Q: What does r²SCAN give for a TiCu2Li2S4(001) slab (space group I-42m, tetragonal) (d_slab = 5.6 Å)?
A: The mean nearest-neighbor separation is 2.244 angstrom, the film thickness t from the outermost nuclear positions is 4.134 angstrom and the min. internuclear distance is 2.209 angstrom.

Q: What does HSE give for the (001) surface of ScFe4P2 (space group P42/mnm) (7.0 Å film) (remark: doubtful)?
A: The WF is 4.19 eV.

Q: What does PET-OMat-S (machine-learned potential) give for Cu4LuY3C4 (space group I-42m, tetragonal)?
A: The volume per atom is 15.7 Å³ per atom.

Task: estimate the optB88-vdW result for a sheet of AsP (space group P2/m) (2 layers).
Answer: EA 4.24 eV

Task: estimate the LDA result for a GaIn5P6(100) slab (space group C2, monoclinic) (d_slab = 12.3 Å).
Answer: EA 4.13 eV

Q: What does GGA-PBEsol give for a Cu5Ge(100) slab (space group C2/m, monoclinic) (d_slab = 3.8 Å)?
A: The surface energy is 1.77 J/m^2.

Q: What does r²SCAN give for neutral Zr(Pt) in PdPtZr6 (space group Pm-3, cubic) (supercell size: 32 atoms)?
A: The average outward relaxation of the first-neighbor shell around the defect is 0.069 angstrom and the maximum displacement of a host atom from its unrelaxed position is 0.077 angstrom.

Task: estimate the MACE-MPA-0 (machine-learned potential) result for a Hg2SeTe(110) slab (space group I-42d, tetragonal) (d_slab = 4.5 Å).
Answer: surface energy 0.08 J/m^2

Task: estimate the HSE03 result for a Sn6Cu5Co(11-20) slab (space group R-3, rhombohedral) (d_slab = 10.6 Å).
Answer: WF 4.42 eV

Q: What does GGA-PBEsol give for a BiAu2Pd2(100) slab (space group P4/mbm, tetragonal) (d_slab = 14.5 Å)?
A: The theoretical band gap is 0.00 eV.

Task: estimate the r²SCAN result for Ge(Si) in Hf5Si3 (space group P63/mcm, hexagonal) (1-in-18 replacement).
Answer: lattice parameter along the a axis 7.867 angstrom, cell length c 5.484 angstrom, average bond length at the dopant site (11 nearest neighbors) 2.904 angstrom and lattice volume change on a per-atom basis 0.194 %

Task: estimate the HSE result for an InB2P2As(11-20) slab (space group P3m1, trigonal) (d_slab = 7.0 Å).
Answer: valence band maximum below the vacuum level 5.36 eV

Q: What does HSE give for a nanosheet of NbO2I?
A: The EA is 4.29 eV.

Task: estimate the EV93 result for In(Hg) in copper mercury iodide (space group P-42m, tetragonal) (1-in-4 replacement).
Answer: net magnetic moment of the simulation cell (spin only) 0.926 μB and highest spin moment of any atom 0.230 μB

Task: estimate the BEEF-vdW result for a neutral Ge interstitial in Ti4GeC2P (space group P-6m2) (32-atom cell, from the pure elements) (remark: doubtful: it includes the strain energy of another functional's geometry).
Answer: E_form 3.23 eV

Task: estimate the r2SCAN+rVV10 result for a neutral Mn vacancy in YMnC2 (space group P63/mmc) (32-atom cell).
Answer: DOS within ~0.4 eV of EF 0.339 states/eV per atom, near-EF spin polarization 6.43 %, net magnetic moment of the simulation cell (spin only) 19.27 μB and highest spin moment of any atom 3.013 μB

Q: What does AM05 give for Pb substituting for Sn in Cu2ZnSnS4 (space group Pmn21) (1 in 4) (remark: doubtful: it includes the strain energy of another functional's geometry)?
A: The energy of substitution is 0.89 eV.

Q: What does r²SCAN give for AuPtTi (space group I4mm, tetragonal)?
A: The DOS within ~0.2 eV of EF is 0.431 states/eV per atom and the average electron speed at the Fermi level is 4.384 10⁵ m/s.

Task: estimate the r²SCAN result for HfVO4 (space group Pmc21).
Answer: magnetic moment 0.17 μ_B/atom

Q: What does PET-OMat-S (machine-learned potential) give for Mo10Zr10B2C13 (space group P1, triclinic) (intermediate pair configuration) (remark: doubtful: the cells may differ in a second way, such as a distortion that only some of them made, so their differences needn't come from the stated change)?
A: The pair association energy (negative favors association) is 0.345 eV.

Q: What does HSE give for neutral B(i) in MnW2B2 (space group P4/mbm, tetragonal) (supercell size: 30 atoms) (remark: not the ground state)?
A: The DOS within ~0.4 eV of EF is 0.259 states/eV per atom, the near-EF spin polarization is 9.63 %, the net magnetic moment of the simulation cell (spin only) is 17.61 μB and the highest spin moment of any atom is 3.265 μB.

Q: What does HSE give for the (100) surface of AgTlI2 (space group I4/mcm) (4.1 Å film)?
A: The surface energy is 0.09 J/m^2.

Q: What does r2SCAN+SOC give for In(Si) in Nb2TiSi2 (space group P4/mbm, tetragonal) (1-in-12 replacement)?
A: The DOS within ~0.4 eV of EF is 0.324 states/eV per atom.

Task: estimate the HSE result for chalcopyrite zinc silicon phosphide.
Answer: formation energy -0.39 eV atom⁻¹
As measured, it has a formation enthalpy of -123.9 kJ/mol.

Task: estimate the AM05 result for a Pd2Co(010) slab (space group Immm, orthorhombic) (d_slab = 9.2 Å).
Answer: WF 4.66 eV

Q: What does r²SCAN give for O(F) in PtAgRbF6 (space group P312, trigonal) (16.7% O-doped)?
A: The lattice parameter along the a axis is 5.738 angstrom, the cell length c is 5.804 angstrom, the mean separation between the doped site and its nearest neighbour (NN) is 1.894 angstrom and the lattice volume change on a per-atom basis is -2.782 %.

Task: estimate the GGA-PBEsol result for Mo2GeSi3 (space group P4mm, tetragonal).
Answer: DOS within ~0.4 eV of EF 0.147 states/eV per atom

Q: What does AM05 give for an YMgGe(001) slab (space group I4/mmm, tetragonal) (d_slab = 7.6 Å)?
A: The DOS within ~0.2 eV of EF is 0.204 states/eV per atom.

Task: estimate the PET-OMat-S (machine-learned potential) result for the (010) surface of Y2Ni2Ga (space group Immm) (7.9 Å film).
Answer: surface energy 1.29 J/m^2

Task: estimate the EV93 result for neutral N(i) in Pt9MnSc2 (space group P4/mmm, tetragonal) (supercell size: 24 atoms).
Answer: DOS within ~0.4 eV of EF 0.611 states/eV per atom, near-EF spin polarization 14.83 %, net magnetic moment of the simulation cell (spin only) 8.99 μB and highest spin moment of any atom 3.859 μB

Q: What does MACE-MPA-0 (machine-learned potential) give for the (11-20) surface of La2CoAlO6 (space group R-3) (10.7 Å film)?
A: The surface energy is 0.81 J/m^2.

Q: What does SOGGA11 give for a neutral Au vacancy (next to 11 Au and 1 Ti) in TiAu8 (space group I4/mmm) (27-atom cell)?
A: The DOS within ~0.4 eV of EF is 0.692 states/eV per atom.